DFT results

BiGeTe3 (Cmc21) (temperature: 900, bands: hse06, carriers: holes, doping: 19) was studied in AMSET without the carriers' screening of phonons (r²SCAN's bands fitted to HSE06's, with spin-orbit coupling), where its μ$_{p}$ at 900 K from AMSET equals 16 cm²/Vs, its μ$_{h}$ (AMSET, 900 K, second-best axis) equals 15 cm²/Vs, its polar optical phonon (POP) fraction of intrinsic hole scattering at 900 K equals 92 %, its Fröhlich scattering rate for holes in the pristine material at 900 K equals 168.4 per ps, its hole mobility at p = 10¹⁹ cm⁻³ and 900 K (AMSET) equals 15 cm²/Vs and its electrical conductivity σ computed with AMSET for 10¹⁹ cm⁻³ hole doping at 900 K equals 42 S/cm. rutile SnO2 (P42/mnm) was studied in AMSET without the carriers' screening of phonons (r²SCAN's bands fitted to HSE06's, with spin-orbit coupling), where its μ$_{p}$ at 900 K from AMSET equals 1 cm²/Vs, its AMSET power factor S²σ at optimal hole doping at 900 K equals 2.4 μW/(cm K²), its Seebeck coefficient calculated with AMSET at 900 K and a hole concentration of 10¹⁹ cm⁻³ equals 479 μV/K, its p-type zT_max at 900 K for an assumed κ$_{lat}$ equals 0.17, its μ$_{h}$ (AMSET, 900 K, second-best axis) equals 1 cm²/Vs and its Fröhlich scattering rate for holes in the pristine material at 900 K equals 762.0 per ps. FeNbSb half-Heusler was studied in AMSET without the carriers' screening of phonons (r²SCAN's bands fitted to HSE06's, with spin-orbit coupling), where its μ$_{p}$ at 900 K from AMSET equals 16 cm²/Vs, its AMSET power factor S²σ at optimal hole doping at 900 K equals 100.0 μW/(cm K²), its Seebeck coefficient calculated with AMSET at 900 K and a hole concentration of 10¹⁹ cm⁻³ equals 596 μV/K, its p-type zT_max at 900 K for an assumed κ$_{lat}$ equals 2.90, its μ$_{h}$ (AMSET, 900 K, second-best axis) equals 16 cm²/Vs and its Fröhlich scattering rate for holes in the pristine material at 900 K equals 99.5 per ps. ZrIBr (R3m) (temperature: 900, bands: hse06, carriers: holes, doping: 19) was studied in AMSET without the carriers' screening of phonons (r²SCAN's bands fitted to HSE06's, with spin-orbit coupling), where its μ$_{p}$ at 900 K from AMSET equals 135 cm²/Vs, its μ$_{h}$ (AMSET, 900 K, second-best axis) equals 202 cm²/Vs, its polar optical phonon (POP) fraction of intrinsic hole scattering at 900 K equals 65 %, its Fröhlich scattering rate for holes in the pristine material at 900 K equals 12.1 per ps, its hole mobility at p = 10¹⁹ cm⁻³ and 900 K (AMSET) equals 67 cm²/Vs and its electrical conductivity σ computed with AMSET for 10¹⁹ cm⁻³ hole doping at 900 K equals 108 S/cm. Within AMSET without the carriers' screening of phonons (r²SCAN's bands fitted to HSE06's, with spin-orbit coupling), BaPTe$_{3}$ (P2$_{1}$/c) (temperature: 900, bands: hse06, carriers: holes, doping: 19) is found to have a μ$_{p}$ at 900 K from AMSET of 1 cm²/Vs, a μ$_{h}$ (AMSET, 900 K, second-best axis) of 1 cm²/Vs, a polar optical phonon (POP) fraction of intrinsic hole scattering at 900 K of 94 %, a Fröhlich scattering rate for holes in the pristine material at 900 K of 553.8 per ps, a hole mobility at p = 10¹⁹ cm⁻³ and 900 K (AMSET) of 1 cm²/Vs and an electrical conductivity σ computed with AMSET for 10¹⁹ cm⁻³ hole doping at 900 K of 1 S/cm. Within AMSET without the carriers' screening of phonons (r²SCAN's bands fitted to HSE06's, with spin-orbit coupling), Mg$_{2}$Sb$_{2}$Te$_{5}$ (P-3m1) (temperature: 900, bands: hse06, carriers: holes, doping: 19) is found to have a μ$_{p}$ at 900 K from AMSET of 6 cm²/Vs, a μ$_{h}$ (AMSET, 900 K, second-best axis) of 7 cm²/Vs, a polar optical phonon (POP) fraction of intrinsic hole scattering at 900 K of 88 %, a Fröhlich scattering rate for holes in the pristine material at 900 K of 249.5 per ps, a hole mobility at p = 10¹⁹ cm⁻³ and 900 K (AMSET) of 6 cm²/Vs and an electrical conductivity σ computed with AMSET for 10¹⁹ cm⁻³ hole doping at 900 K of 10 S/cm. La3Au3BiSb3 (R3c) (temperature: 900, bands: hse06, carriers: holes, doping: 19) was studied in AMSET without the carriers' screening of phonons (r²SCAN's bands fitted to HSE06's, with spin-orbit coupling), where its μ$_{p}$ at 900 K from AMSET equals 20 cm²/Vs, its μ$_{h}$ (AMSET, 900 K, second-best axis) equals 20 cm²/Vs, its polar optical phonon (POP) fraction of intrinsic hole scattering at 900 K equals 95 %, its Fröhlich scattering rate for holes in the pristine material at 900 K equals 56.7 per ps, its hole mobility at p = 10¹⁹ cm⁻³ and 900 K (AMSET) equals 18 cm²/Vs and its electrical conductivity σ computed with AMSET for 10¹⁹ cm⁻³ hole doping at 900 K equals 38 S/cm. Within AMSET without the carriers' screening of phonons (r²SCAN's bands fitted to HSE06's, with spin-orbit coupling), HfCu$_{2}$Se$_{3}$ (C2/m) (temperature: 900, bands: hse06, carriers: holes, doping: 19) is found to have a μ$_{p}$ at 900 K from AMSET of 7 cm²/Vs, a μ$_{h}$ (AMSET, 900 K, second-best axis) of 5 cm²/Vs, a polar optical phonon (POP) fraction of intrinsic hole scattering at 900 K of 96 %, a Fröhlich scattering rate for holes in the pristine material at 900 K of 197.4 per ps, a hole mobility at p = 10¹⁹ cm⁻³ and 900 K (AMSET) of 7 cm²/Vs and an electrical conductivity σ computed with AMSET for 10¹⁹ cm⁻³ hole doping at 900 K of 10 S/cm.